[r²SCAN] tetragonal Sr7LaV4O16 [P4mm]: volume = 13.2 Å³ per atom